Computed values

When the (11-20) surface of GaAl3BAs5 (R3m) (7.8 Å film) is calculated with MS-PBEl, the ionization potential is 5.22 eV. When Sr4Cu4ScAl3N4 (I4mm, no. 107) is calculated with HSE06, the theoretical band gap is 0.00 eV. We ran WC on a S_i× center in La6As2SeS3 (C2/m, no. 12) (vs. pure elements, 36 atoms/cell) (remark: doubtful: it includes the strain energy of another functional's geometry) and found that its formation energy is -0.47 eV. We ran r2SCAN on a La_i× center in MgLaSb2 (P4/nmm, no. 129) (periodic cell with 64 atoms) and found that its density of states within about 0.4 eV of the Fermi level is 0.432 states/eV per atom.